Calculations on N2H4 adsorbed on Mo(110) with a precoverage of 1.7 (CH3)3CN nm⁻² (1.75 nm² cell) with rev-vdW-DF2 (remark: this method missed its lab check on clean surfaces; the clean surface's cell may differ in width) yield a change in E_ads with respect to the pristine surface (positive = less strongly bound) of 0.09 eV.
Calculations on HCOOH adsorbed on Rh(111) precovered with 6.0 Cl per nm² (1.01 nm² cell) with optB88-vdW//rev-vdW-DF2 (remark: the same calculation in rev-vdW-DF2 missed its lab check on clean surfaces; an adsorbed state may be short-lived) yield a change in E_ads with respect to the pristine surface (positive = less strongly bound) of -0.01 eV.
With r2SCAN+rVV10//rev-vdW-DF2, we obtain for N2H4 on Ru(0001) at an initial Cp coverage of 1.3 nm⁻² (1.59 nm² cell) (remark: the same calculation in rev-vdW-DF2 missed its lab check on clean surfaces; the clean surface's cell may differ in width) a change in E_ads with respect to the pristine surface (positive = less strongly bound) of 0.33 eV.
With r2SCAN+rVV10//rev-vdW-DF2, we obtain for Ir(MeCp)(cod) adsorbed on Ir(111) precovered with 0.6 (MeCp) per nm² (1.61 nm² cell, cod: 1,5-cyclooctadiene) (remark: the same calculation in rev-vdW-DF2 missed its lab check on clean surfaces; it binds differently on the clean surface) a change in E_ads with respect to the pristine surface (positive = less strongly bound) of 0.19 eV.